1. Cs2Sn3Cl8 (space group C2/m): r2SCAN+rVV10 calculated SOC-corrected minimum direct gap 2.97 eV
2. Cs6AgAu2I3 (space group C2/m): r2SCAN+rVV10 calculated SOC-corrected minimum direct gap 2.04 eV